First-principles data

Formula; Space group; Method; Total spin magnetization with SOC [μB per formula unit]
Ba6Te5; No. 12; r²SCAN+rVV10; 0.80